Calculated properties

| Compound | Case | Functional | Remark | Result |
|---|---|---|---|---|
| the reaction SiH4* → SiH3* + H* on Si-terminated Mo3Si(110) precovered with 17.7 Si per nm² | 1.35 nm² cell | harmonic transition-state theory on optB88-vdW//rev-vdW-DF2 | the same calculation in rev-vdW-DF2 missed its lab check on clean surfaces' barriers; the surface itself rearranges; the layer rearranges into a lower form than its reference; the saddle has no imaginary mode on a rigid slab; the search may have missed a lower arrangement of the layer | 300 °C reverse rate constant per site at unit coverages, log10(k/s⁻¹) 0.9 |
| adsorbed H2O + adsorbed Cl → adsorbed HCl + adsorbed OH on Al-terminated Ni2Al3(10-11) | - | harmonic transition-state theory on optB88-vdW//rev-vdW-DF2 | the same calculation in rev-vdW-DF2 missed its lab check on barriers | 300 °C reverse rate constant per site at unit coverages, log10(k/s⁻¹) 12.2 |
| the reaction RuCl2(CO)3* + B* → RuCl(CO)3* + BCl* on Ru(0001) | - | harmonic transition-state theory on rev-vdW-DF2 | this method missed its lab check on barriers; a ligand is bound by another atom than usual | 300 °C reverse rate constant per site at unit coverages, log10(k/s⁻¹) 1.9 |
| the reaction cyclo[CH(O)CHCHCHCH]* → (Cp)* + O* on Rh(111) precovered with 9.9 O per nm² | 1.01 nm² cell | harmonic transition-state theory on optB88-vdW//rev-vdW-DF2 | the same calculation in rev-vdW-DF2 missed its lab check on clean surfaces' barriers; the layer rearranges into a higher form than its reference, and a lower one may exist; the search may have missed a lower arrangement of the layer | 300 °C reverse rate constant per site at unit coverages, log10(k/s⁻¹) -0.1 |
| the reaction HfCp2NCl* → HfCp2N* + Cl* on Hf/N-terminated HfN(100) | - | harmonic transition-state theory on r²SCAN+rVV10//rev-vdW-DF2 | the same calculation in rev-vdW-DF2 missed its lab check on barriers; an adsorbate's ring lies on the surface, and has nearly left its metal | 300 °C reverse rate constant per site at unit coverages, log10(k/s⁻¹) -1.8 |
| reaction Hf(cyclo[CCHCHCHCH])(N(CH3)2)3* → Hf(N(CH3)2)3* + cyclo[CCHCHCHCH]* on Si-terminated HfSi(210) (axes b < c < a) | - | harmonic transition-state theory on rev-vdW-DF2 | this method missed its lab check on barriers | 300 °C reverse rate constant per site at unit coverages, log10(k/s⁻¹) 0.5 |
| the reaction TiCp2* → Ti(cyclo[CCHCHCHCH])(Cp)* + H* on Si-terminated TiSi(210) (axes b < c < a) | - | harmonic transition-state theory on RPBE//rev-vdW-DF2 | an adsorbate's ring lies on the surface, and has nearly left its metal | 300 °C reverse rate constant per site at unit coverages, log10(k/s⁻¹) 9.8 |
| SiH3Cl* → SiH2Cl* + H* step on Co/Si-terminated CoSi(100) carrying 1.3 preadsorbed N,N'-diisopropylacetamidinate (iPr-amd) ligands per nm² | 1.56 nm² cell, iPr-amd: N,N'-diisopropylacetamidinate | harmonic transition-state theory on RPBE//rev-vdW-DF2 | - | 300 °C reverse rate constant per site at unit coverages, log10(k/s⁻¹) 7.6; log₁₀ of the reaction probability per gas-surface collision at 300 °C, without blocking by the layer -2.8 |